Calculated properties

Formula, Space group, System, Method, Remark, Result
rhombohedral PbFe2HfO6, R32, -, LDA, -, density of states within about 0.2 eV of the Fermi energy 0.625 states/eV per atom; spin polarisation near the Fermi level -42.93 %; largest local spin magnetic moment μ_spin 3.100 μ_B
simple cubic elemental bismuth, Pm-3m, -, LDA, -, density of states within about 0.2 eV of the Fermi energy 0.531 states/eV per atom
orthorhombic HfVO4, Cmmm, -, PBE, -, density of states within about 0.2 eV of the Fermi energy 0.499 states/eV per atom; spin polarisation near the Fermi level 100 %; largest local spin magnetic moment μ_spin 1.028 μ_B
tetragonal Sr2RuSnO6, P4/mmm, at 5 GPa, PBEsol, -, density of states within about 0.2 eV of the Fermi energy 0.397 states/eV per atom; largest local spin magnetic moment μ_spin 0.000 μ_B
trigonal LiTi3O6, P-3m1, -, r²SCAN+rVV10, -, density of states within about 0.2 eV of the Fermi energy 0.537 states/eV per atom; spin polarisation near the Fermi level 82.43 %; largest local spin magnetic moment μ_spin 0.442 μ_B
monoclinic Ti4NbN5, C2/m, +1% biaxial strain in the (010) plane, r2SCAN, -, density of states within about 0.2 eV of the Fermi energy 0.423 states/eV per atom; strain energy 3.176 meV per atom; mean biaxial stress (tension positive) 5.552 GPa
orthorhombic AgNiAl2, Pmm2, at 16 GPa, r²SCAN+rVV10, -, density of states within about 0.2 eV of the Fermi energy 0.354 states/eV per atom; ⟨v_F⟩ 6.849 10⁵ m/s
TaCo2Ag, Fm-3m, on the lattice of TaRu2Ag, SCAN, doubtful, density of states within about 0.2 eV of the Fermi energy 0.639 states/eV per atom; spin polarisation near the Fermi level -27.46 %
LaScFe2O6, R32, -, PBE, -, density of states within about 0.2 eV of the Fermi energy 0.474 states/eV per atom; spin polarisation near the Fermi level -77.20 %; largest local spin magnetic moment μ_spin 2.619 μ_B
rhombohedral PbSiCSn, R3m, -, LAK, -, density of states within about 0.2 eV of the Fermi energy 0.246 states/eV per atom
RbKCu2, Fm-3m, at 2 GPa, PBEsol, -, density of states within about 0.2 eV of the Fermi energy 0.107 states/eV per atom
CTe3Se, Cm, -, MS2, -, density of states within about 0.2 eV of the Fermi energy 0.267 states/eV per atom
monoclinic Ta3PtSi4, Pm, -, LDA, -, density of states within about 0.2 eV of the Fermi energy 0.503 states/eV per atom
orthorhombic VSi, Cmmm, on the lattice of TiSi, PBE, -, density of states within about 0.2 eV of the Fermi energy 0.999 states/eV per atom
monoclinic Cr2WMoN4, Cm, +2.4% biaxial strain in the (100) plane, RPBE, -, density of states within about 0.2 eV of the Fermi energy 0.602 states/eV per atom
trigonal CaAgGaSb2, P3m1, +1% biaxial strain in the (10-10) plane, PBE, -, density of states within about 0.2 eV of the Fermi energy 0.275 states/eV per atom